{"formula": "AlSiSe3", "sg": "P-31m", "xc": "r2SCAN+rVV10", "shear modulus [GPa]": 21, "Young's modulus (Y) [GPa]": 53}